DFT results

Calculations on the MoO2Br2/Mo(321) adsorption system with optB88-vdW//rev-vdW-DF2 (remark: the same calculation in rev-vdW-DF2 missed its lab check on binding energies; some starts fell apart, so it may be short-lived) yield a harmonic ΔG_ads at 200 °C, 10 Pa of -4.95 eV, a harmonic ΔG_ads at 300 °C, 10 Pa of -4.66 eV and a harmonic ΔG_ads at 400 °C, 10 Pa of -4.38 eV.